Task: estimate the HSE result for AuCsSe<sub>2</sub> in P4/mbm.
Answer: calculated band gap 1.81 eV

Q: What does r²SCAN give for VTi<sub>2</sub>As<sub>2</sub> in I4/mmm?
A: The calculated band gap is 0.00 eV.

Task: estimate the r2SCAN+rVV10 result for Au<sub>2</sub>LiCsTe<sub>2</sub> in Cccm.
Answer: density 6.99 g/cm³ and energy above competing phases 24 meV/atom

Q: What does r²SCAN give for CoRbF<sub>4</sub> in P4/mbm?
A: The volume is 15.0 Å³/atom.